{"formula": "CdI2-type hafnium disulphide", "xc": "PET-OMAD-S+D3(BJ) (machine-learned potential)", "isotropic shear modulus μ (Hill approximation) [GPa]": 33.03, "E_Hill [GPa]": 81.06, "c11 [GPa]": 143.0, "c12 [GPa]": 27.76, "c13 [GPa]": 21.56, "c33 [GPa]": 58.49}
{"formula": "Al3P2As", "sg": "Cm", "xc": "GFN1-xTB (tight binding)", "isotropic shear modulus μ (Hill approximation) [GPa]": 34.49, "E_Hill [GPa]": 88.67, "maximum zone-centre vibrational frequency of the computational cell [cm^-1]": 409.1, "polycrystalline Poisson's ratio ν (Hill average)": 0.285, "Vickers hardness HV from an empirical formula [GPa]": 5.208, "speed of sound (longitudinal, polycrystalline) [km/s]": 6.391}
{"formula": "Ba2Ag2BiAs", "sg": "P-3m1", "case": "2/2 SL", "xc": "PET-MAD-S 1.6 (machine-learned potential)", "isotropic shear modulus μ (Hill approximation) [GPa]": 26.26, "E_Hill [GPa]": 64.99, "polycrystalline Poisson's ratio ν (Hill average)": 0.237, "speed of sound (longitudinal, polycrystalline) [km/s]": 3.299, "transverse elastic wave velocity in the polycrystal [km/s]": 1.936, "θD from elastic constants [K]": 204.3}
{"formula": "PbSnSTe", "sg": "P4/mmm", "xc": "PET-MAD-S 1.6 (machine-learned potential)", "isotropic shear modulus μ (Hill approximation) [GPa]": 22.56, "E_Hill [GPa]": 58.22, "c11 [GPa]": 74.90, "c12 [GPa]": 50.85, "c13 [GPa]": 11.54, "c33 [GPa]": 119.0}